{"formula": "a-InGaZnO (In:Ga:Zn = 5:1:3)", "case": "hydroxyl's O at interstitial H (charge +1)", "xc": "LAK ΔSCF on r2SCAN geometries", "remark": "a learned potential made the glass; some sites aren't minima in HSE06; some sites include a lasting rearrangement of the glass", "1σ spread of the O 1s core-level binding-energy shift over 25 sites [eV]": 0.38}